Simulation summary

* gas-phase conversion of Al(CH3)ClF to AlClF2 via protonolysis by HF with release of CH4: ωB97M-V//ωB97X-D3(BJ) transmission coefficient κ (Eckart tunneling, highest TS, 100 °C) 1, transmission coefficient κ (Eckart tunneling, highest TS, 200 °C) 1, transmission coefficient κ (Eckart tunneling, highest TS, 300 °C) 1, transmission coefficient κ (Eckart tunneling, highest TS, 400 °C) 1
* gas-phase ligand exchange PtH2(CH3)Cp + AlH3 → PtH3Cp + AlH2(CH3): ωB97M-V//ωB97X-D3(BJ) transmission coefficient κ (Eckart tunneling, highest TS, 100 °C) 1.1, transmission coefficient κ (Eckart tunneling, highest TS, 200 °C) 1.1, transmission coefficient κ (Eckart tunneling, highest TS, 300 °C) 1, transmission coefficient κ (Eckart tunneling, highest TS, 400 °C) 1
* gas-phase conversion of AlH(CH3)2 to AlH(CH3S)(CH3) via protonolysis by CH3SH with release of CH4: ωB97M-V//ωB97X-D3(BJ) transmission coefficient κ (Eckart tunneling, highest TS, 100 °C) 2.4, transmission coefficient κ (Eckart tunneling, highest TS, 200 °C) 1.7, transmission coefficient κ (Eckart tunneling, highest TS, 300 °C) 1.5, transmission coefficient κ (Eckart tunneling, highest TS, 400 °C) 1.3
* gas-phase ligand exchange Ti(CH3)2CpCl + Al(CH3)3 → Ti(CH3)3Cp + Al(CH3)2Cl: ωB97M-V//ωB97X-D3(BJ) transmission coefficient κ (Eckart tunneling, highest TS, 100 °C) 1, transmission coefficient κ (Eckart tunneling, highest TS, 200 °C) 1, transmission coefficient κ (Eckart tunneling, highest TS, 300 °C) 1, transmission coefficient κ (Eckart tunneling, highest TS, 400 °C) 1
* gas-phase reaction Hf(CH3O)(MeCp)2(CH3) + cyclo[OSiH2OSiH2OSiH2] → Hf(OSiH2OSiH2OSiH2OCH3)(MeCp)2(CH3), second reactant: a molecular model of a siloxane ring of three Si; surface modeled: silica: ωB97M-V//ωB97X-D3(BJ) transmission coefficient κ (Eckart tunneling, highest TS, 100 °C) 1, transmission coefficient κ (Eckart tunneling, highest TS, 200 °C) 1, transmission coefficient κ (Eckart tunneling, highest TS, 300 °C) 1, transmission coefficient κ (Eckart tunneling, highest TS, 400 °C) 1
* the gas-phase ligand exchange SiH2I2 + SiH2I2 → SiHI3 + SiH3I: ωB97M-V//ωB97X-D3(BJ) transmission coefficient κ (Eckart tunneling, highest TS, 100 °C) 1, transmission coefficient κ (Eckart tunneling, highest TS, 200 °C) 1, transmission coefficient κ (Eckart tunneling, highest TS, 300 °C) 1, transmission coefficient κ (Eckart tunneling, highest TS, 400 °C) 1
* gas-phase ligand exchange Ru(acac)2(CO)2 + SiH(CH3)3 → RuH(acac)(CO)2 + Si(CH3)3(OC(CH3)(CHC(CH3)(O))), acac: acetylacetonate: ωB97M-V//ωB97X-D3(BJ) transmission coefficient κ (Eckart tunneling, highest TS, 100 °C) 1, transmission coefficient κ (Eckart tunneling, highest TS, 200 °C) 1, transmission coefficient κ (Eckart tunneling, highest TS, 300 °C) 1, transmission coefficient κ (Eckart tunneling, highest TS, 400 °C) 1
* VOCl3 + SiHCl3 → VO(SiCl3)Cl2 + HCl (silylation, gas phase): ωB97M-V//ωB97X-D3(BJ) transmission coefficient κ (Eckart tunneling, highest TS, 100 °C) 1.1, transmission coefficient κ (Eckart tunneling, highest TS, 200 °C) 1.1, transmission coefficient κ (Eckart tunneling, highest TS, 300 °C) 1.1, transmission coefficient κ (Eckart tunneling, highest TS, 400 °C) 1
* the gas-phase ligand exchange BBr3 + GeH4 → BHBr2 + GeH3Br: ωB97M-V//ωB97X-D3(BJ) transmission coefficient κ (Eckart tunneling, highest TS, 100 °C) 1, transmission coefficient κ (Eckart tunneling, highest TS, 200 °C) 1, transmission coefficient κ (Eckart tunneling, highest TS, 300 °C) 1, transmission coefficient κ (Eckart tunneling, highest TS, 400 °C) 1
* the gas-phase ligand exchange WBr5 + SiH2I2 → WBr4I + SiH2BrI: ωB97M-V//ωB97X-D3(BJ) transmission coefficient κ (Eckart tunneling, highest TS, 100 °C) 1, transmission coefficient κ (Eckart tunneling, highest TS, 200 °C) 1, transmission coefficient κ (Eckart tunneling, highest TS, 300 °C) 1, transmission coefficient κ (Eckart tunneling, highest TS, 400 °C) 1
* protolysis CrO2Cl2 + (CH3)3CNH2 → CrO2((CH3)3CNH)Cl + HCl (gas phase): ωB97M-V//ωB97X-D3(BJ) transmission coefficient κ (Eckart tunneling, highest TS, 100 °C) 1.1, transmission coefficient κ (Eckart tunneling, highest TS, 200 °C) 1.1, transmission coefficient κ (Eckart tunneling, highest TS, 300 °C) 1.1, transmission coefficient κ (Eckart tunneling, highest TS, 400 °C) 1
* vapor-phase reaction of Cu(acac)2 with Al(C2H5)3 to form Cu(C2H5)(acac) and Al(C2H5)2(acac), acac: acetylacetonate: ωB97M-V//ωB97X-D3(BJ) transmission coefficient κ (Eckart tunneling, highest TS, 100 °C) 1, transmission coefficient κ (Eckart tunneling, highest TS, 200 °C) 1, transmission coefficient κ (Eckart tunneling, highest TS, 300 °C) 1, transmission coefficient κ (Eckart tunneling, highest TS, 400 °C) 1